With r2SCAN+rVV10, we obtain for an F atom (bonded to 2 Al of the surface) of reacted SF4 (split into S (on Al and Ni), 2 × F (on Al and Ni) and 2 × F (on Al)) on bare NiAl(110) (coverage 1.08 per nm²) (remark: other products may be lower) a shortest adsorbate–surface F–Al distance of 1.82 Å, a largest F(adsorbate)–Al(surface) bond distance of 1.94 Å and a perpendicular height above the outermost heavy atom of the adsorbate-free substrate of 1.5 Å.
With ωB97X-D3(BJ), we obtain for gaseous HfH(iPr)3⁺ (doublet, rearranged, cation of: hydridotriisopropylhafnium) a minimum internuclear distance r_min(Hf–H) of 1.852 Å and a minimum internuclear distance r_min(Hf–C) of 2.157 Å.
With DLPNO-CCSD(T)/CBS//B3LYP-D4 plus ωB97M-V/SMD solvation, we obtain for the aqueous cleavage of the Si-O bond of Si(NH2)3-OSiH3 (a cluster model of silicon oxynitride) by HF (3 further explicit waters, etchant at 1 mol/L, associative path) (remark: this method missed its lab check; the change with temperature is unreliable; probably overstates the barrier, as another protonated group would leave first) a common logarithm of the transition-state theory (TST) rate per bond per second in 1 molar etchant at 80 °C of 0.7.
With LDA + Kubo-Greenwood on PBEsol geometries, we obtain for amorphous OsAl (melt-quenched, atoms at rest) (remark: the same calculation in r2SCAN missed its lab check on glasses; a learned potential made the glass) a residual electrical resistivity ρ_res of 221 μΩ cm.